{"compound": "MgHgO2", "space_group": "R-3m", "system": "at p = 16 GPa", "method": "MACE-MPA-0 (machine-learned potential)", "volume [Å³/atom]": 12.1}
{"compound": "LuAlTa2O8", "space_group": "Imm2", "method": "DFT (PBEsol)", "volume [Å³/atom]": 11.5}
{"compound": "Cu2Al3", "space_group": "P-3m1", "system": "[11-20] axis strained uniaxially by +1%", "method": "DFT (PBEsol)", "volume [Å³/atom]": 14.6}
{"compound": "NaLiTeO4", "space_group": "I-4", "method": "r2SCAN meta-GGA", "lowest optical phonon at the zone centre (negative if imaginary) [cm⁻¹]": 142.8}
{"compound": "NbSi4GeC4", "space_group": "Cm", "method": "r2SCAN meta-GGA", "formation energy [eV/atom]": 0.08}
{"compound": "WAu4", "space_group": "R-3m", "method": "PET-OMat-S (machine-learned potential)", "shear modulus (Hill average) [GPa]": 12.07, "Young's modulus (Hill average) [GPa]": 35.32, "elastic constant C11 [GPa]": 200.7, "elastic constant C12 [GPa]": 186.2, "elastic constant C13 [GPa]": 119.2, "elastic constant C33 [GPa]": 183.3}
{"compound": "RuRh4Ga5", "space_group": "P4/mmm", "method": "DFT (PBEsol)", "remark": "without LO-TO splitting", "highest zone-center phonon frequency [cm-1]": 252}
{"compound": "Sc2NbB6", "space_group": "P6/mmm", "method": "TM", "calculated band gap [eV]": 0.00}
{"compound": "NbVW2", "space_group": "P4/mmm", "method": "LAK", "volume [Å³/atom]": 16.2}
{"compound": "CsRbH2Te2", "space_group": "Pm", "system": "with the lattice vectors of CsRbH2Se2", "method": "HSE06 hybrid DFT", "calculated band gap [eV]": 3.13}
{"compound": "ScAgSe2", "space_group": "P-3m1", "method": "r2SCAN meta-GGA", "shear modulus (Hill average) [GPa]": 21.74, "Young's modulus (Hill average) [GPa]": 59.01, "elastic constant C11 [GPa]": 113.0, "elastic constant C12 [GPa]": 49.23, "elastic constant C13 [GPa]": 46.92}
{"compound": "Y2Rh3Cu", "space_group": "R-3m", "method": "MACE-MPA-0 (machine-learned potential)", "formation energy [eV/atom]": -0.64}
{"compound": "Cs2KAlCl6", "space_group": "Fm-3m", "method": "DFT (PBEsol)", "volume [Å³/atom]": 29.4}
{"compound": "Pb2ZnS3", "space_group": "Cmcm", "system": "on the lattice of Pb2CdS3", "method": "HSE06 hybrid DFT", "calculated band gap [eV]": 1.12}
{"compound": "BaCu2In", "space_group": "Pmma", "method": "SevenNet-l3i5 (machine-learned potential)", "formation energy [eV/atom]": -0.15}
{"compound": "Nb3Ir5", "space_group": "Amm2", "method": "DFT-LDA", "density of states within about 0.2 eV of the Fermi level [states/eV per atom]": 0.662}
{"compound": "wolframite-type indium tantalate", "system": "[100]–[010] shear strain: +6.75%", "method": "DD-r2SCANH", "calculated band gap [eV]": 6.22}
{"compound": "HfZr2PbO8", "space_group": "I-42m", "system": "at p = 7.5 GPa", "method": "r2SCAN+rVV10", "calculated band gap [eV]": 2.74}
{"compound": "AuAgIn3Sn", "space_group": "Pmm2", "system": "at 3 GPa", "method": "r2SCAN meta-GGA", "remark": "without LO-TO splitting", "highest zone-center phonon frequency [cm-1]": 161}
{"compound": "Sn3SiGe", "space_group": "R3m", "method": "optPBE-vdW", "formation energy [eV/atom]": 0.10}
{"compound": "D03 Fe3Ga", "system": "at p = 4 GPa", "method": "PET-OMat-S (machine-learned potential)", "remark": "without LO-TO splitting", "highest zone-center phonon frequency [cm-1]": 288}
{"compound": "Rb2MnCl4Br2", "space_group": "I4/mmm", "method": "BLYP", "lowest optical phonon at the zone centre (negative if imaginary) [cm⁻¹]": 31.59}
{"compound": "CdGa2GeO6", "space_group": "P-3m1", "method": "TASK", "hole mass (harmonic mean over directions) [m_e]": 1.452}
{"compound": "RhNiP", "space_group": "P-62m", "method": "AM05", "density of states within about 0.2 eV of the Fermi level [states/eV per atom]": 0.478}